DFT results

compound, space group, theory, remark, magnetization M [Bohr magnetons per atom]
Sn3IrI3, I4132, DFT-r2SCAN, -, 0.00
Cs1 Se4 Sn1 V1, #4, DFT-PBE, -, 0.00
salesite basic copper iodate, -, DFT-r2SCAN, -, 0.00
RbNaCu4P2, R3m, DFT-HSE06, -, 0.00
Cs3Ca2H7, I4/mmm, DFT-PBE, -, 0.00
Zn2Hf3Ta2O13, P-1, DFT-HSE06, -, 0.00
B2 Co3 Hf1, #191, DFT-PBE, -, 0.00
GdMgAu2, I4/mmm, r2SCAN+rVV10, -, 1.87
lithium magnesium borate (LiMgBO3), #15, DFT-r2SCAN, -, 0.00
NaNbWO6, R3, DFT-r2SCAN, -, 0.00
Cu1 Sb2 Sr1, #129, DFT-PBE, -, 0.00
Li1 Mg1 Mn2 S4, #82, DFT-r2SCAN, the magnetic order is undecided, 1.12
BaCaTiO4, Cmcm, DFT-r2SCAN, -, 0.00
B1 I1 O1, #31, DFT-PBE, -, 0.00
zinc cyanamide (ZnCN2), #122, r2SCAN+D4, -, 0.00
C1 Cu1 F1 K1 O3, #26, DFT-r2SCAN, -, 0.00
Au1 Na1 Pd2 Sb1, #129, DFT-PBE, -, 0.00
Cu1 Hg1 I1 S1, #33, DFT-PBE, -, 0.00
As2 Ca2 Y1, #164, DFT-r2SCAN, -, 0.00
Br5 I4 Na1, #82, DFT-PBE, -, 0.00
Ag1 Cl6 Hg1 Na2, #14, r2SCAN+rVV10, -, 0.00
L21 Fe2TiGe, -, DFT-r2SCAN, -, 0.00
NdVO3, Pnma, r2SCAN+U, 4f moments left out, 0.00
vanadium dioxyfluoride (VO2F), #14, r2SCAN+rVV10, -, 0.00
Co1 Hf2 Sb1 Te2, #160, r2SCAN+rVV10, -, 0.00
Au1 Br4 Cs1, #15, r2SCAN+rVV10, -, 0.00
YMn4Au3, P4/nmm, DFT-r2SCAN, -, 0.01
Al1 Eu2 O6 Si1, #5, DFT-r2SCAN, -, 0.00
Au1 H2 K1, #140, r2SCAN+rVV10, -, 0.00
Co1 Ge2 O6 Rb1, #162, r2SCAN+rVV10, -, 0.00
Al2 Mo1 Os1, #99, DFT-PBE, -, 0.00
Al1 Ge2 Th6, #140, DFT-r2SCAN, -, 0.00